DFT results

A Zn atom (bonded to 4 O; 2.61 Å from the defect) at an O vacancy holding two H (charge 0; as two H on metals; the missing O was bonded to 2 In and 2 Ga; nearest metals Ga at 1.7 Å, Ga at 2.2 Å, In at 2.4 Å, In at 2.4 Å and Zn at 3.6 Å) in amorphous oxide with a metal composition of In:Ga:Zn = 4:2:3 was studied in HSE06 on r²SCAN geometries (remark: such values missed their lab check; a learned potential made the glass), where its ⁶⁷Zn quadrupole coupling C_Q (eQV_zz/h) equals -22.1 MHz.

A Zn atom (bonded to 4 O; 3.18 Å from the defect) at interstitial H (charge +1; as a hydroxyl; nearest metals Zn at 2.2 Å, Zn at 2.4 Å, Zn at 2.5 Å, Ga at 2.5 Å and In at 2.7 Å) in amorphous oxide with a metal composition of In:Ga:Zn = 1:1:2 was studied in DFT-r2SCAN (remark: such values missed their lab check; a learned potential made the glass), where its ⁶⁷Zn quadrupole coupling C_Q (eQV_zz/h) equals -28.7 MHz and its electric-field-gradient (EFG) asymmetry η equals 0.31.

Within HSE06 on r²SCAN geometries, a Zn atom (bonded to 4 O at 1.94 to 2.00 Å) in amorphous oxide with a metal composition of In:Ga:Zn = 5:1:3 (pristine, quenched model 3) (remark: such values missed their lab check; a learned potential made the glass) is found to have a ⁶⁷Zn quadrupole coupling C_Q (eQV_zz/h) of 12.6 MHz.

Within LAK on r²SCAN geometries, a Zn atom (bonded to 5 O at 1.94 to 2.24 Å) in amorphous In-Ga-Zn oxide (In:Ga:Zn = 2:1:3) (defect-free, quenched sample 2) (remark: such values missed their lab check; a learned potential made the glass; the sign means little, as η is near 1) is found to have a ⁶⁷Zn quadrupole coupling C_Q (eQV_zz/h) of 15.0 MHz.

Within DFT-r2SCAN, a Zn atom (bonded to 4 O; to 5 O without the defect; 2.94 Å from the defect) at interstitial H (charge -1; as a hydroxyl; nearest metals In at 2.4 Å, Zn at 2.5 Å, Zn at 2.6 Å, Zn at 2.8 Å and Zn at 2.9 Å) in indium zinc oxide (amorphous, 1 In per 3 Zn) (remark: such values missed their lab check; a learned potential made the glass; it may ionize in a larger cell; metals trap two of the electrons, and in HSE06 such forms are almost never as stable as charge +1; includes a lasting rearrangement of the glass) is found to have a ⁶⁷Zn quadrupole coupling C_Q (eQV_zz/h) of -18.8 MHz and an electric-field-gradient (EFG) asymmetry η of 0.28.

Within LAK on r²SCAN geometries, a Zn atom (with a share of the trapped electrons; neighbours O at 1.96 and 1.97 Å; nearest metal Ga at 2.40 Å; 4.02 Å from the defect) at an O vacancy holding one H (charge -1; as H on metal; the missing O was bonded to 1 Ga and 3 Zn; nearest metals Ga at 1.7 Å, Zn at 1.8 Å, Zn at 2.1 Å, Ga at 3.7 Å and In at 3.7 Å) in amorphous InGaZnO4 of low density (4.75 g/cm³) (remark: such values missed their lab check; a learned potential made the glass; it may ionize in a larger cell; metals trap two of the electrons, and in HSE06 such forms are almost never as stable as charge +1) is found to have a ⁶⁷Zn quadrupole coupling C_Q (eQV_zz/h) of 34.5 MHz and an electric-field-gradient (EFG) asymmetry η of 0.59.

Within DFT-r2SCAN, a Zn atom (bonded to 5 O; to 3 O without the defect; 2.40 Å from the defect) at an O vacancy (charge +2; the missing O was bonded to 1 In, 1 Ga and 1 Zn; nearest metals Zn at 2.4 Å, In at 2.5 Å, Ga at 2.8 Å, Zn at 3.1 Å and Zn at 3.3 Å) in amorphous oxide with a metal composition of In:Ga:Zn = 1:3:2 (remark: such values missed their lab check; a learned potential made the glass) is found to have a ⁶⁷Zn quadrupole coupling C_Q (eQV_zz/h) of 21.6 MHz and an electric-field-gradient (EFG) asymmetry η of 0.32.

A Zn atom (bonded to 4 O; 3.64 Å from the defect) at an O vacancy holding one H (charge -1; as H on metal; the missing O was bonded to 1 Ga and 2 Zn; nearest metals Ga at 1.9 Å, Zn at 2.0 Å, Zn at 2.5 Å, Zn at 3.5 Å and Zn at 3.6 Å) in amorphous oxide with a metal composition of In:Ga:Zn = 1:1:4 was studied in LAK on r²SCAN geometries (remark: such values missed their lab check; a learned potential made the glass; metals trap two of the electrons, and in HSE06 such forms are almost never as stable as charge +1; includes a lasting rearrangement of the glass), where its ⁶⁷Zn quadrupole coupling C_Q (eQV_zz/h) equals -9.8 MHz.